First-principles data

Calculations on tetragonal (P42/nmc) Hf0.5Zr0.5O2 with Ce on 18.8% of the cation sites (stress-free, one quasi-random Hf13Zr13Ce6O64 cell) with r²SCAN+rVV10 (remark: the tetragonal cell is distorted, and is tetragonal only on average) yield a volume per cation of 34.74 Å³. With r²SCAN+rVV10, we obtain for wurtzite-type GaN with zinc substituted on 33.3% and niobium on 16.7% of the cation sites (σ = 0, Ga24Zn16Nb8N48 SQS (one configuration), homogeneous P reversal, wurtzite → h-BN-like → inverted wurtzite) a transition-state cell volume normalized per cation site of 23.17 Å³, a c/a ratio at the transition state of 1.391 and a theoretical VBM–CBM gap (at the transition state) of 1.57 eV.